Computed values

Calculations on the ordered W0.2Mo0.8C (0 1 0) surface (Amm2, No. 38) (21.7-Å-thick slab) with PBE yield an electron work function of 3.89 eV.